{"formula": "Ni2AgCuAl6", "sg": "P3m1", "xc": "DFT (LDA)", "density of states within about 0.4 eV of the Fermi level [states/eV per atom]": 0.215}
{"formula": "SrPbSe2", "sg": "No. 123", "case": "bismuth dopant on a lead site (Bi(Pb)), site fraction 1/8", "xc": "TASK", "remark": "doubtful", "calculated widest gap near the Fermi level [eV]": 1.245}
{"formula": "titanium(II) chloride", "sg": "No. 12", "case": "2D sheet, thickness 1 layer", "xc": "r2SCAN+D3(BJ)", "electron affinity [eV]": 4.4}
{"formula": "(010) Ga5AlP4As2 surface", "sg": "No. 8", "case": "17.5-Å-thick slab", "xc": "r2SCAN+D3(BJ)-ATM", "remark": "doubtful: it includes the strain energy of another functional's geometry", "surface energy [J/m2]": 0.9}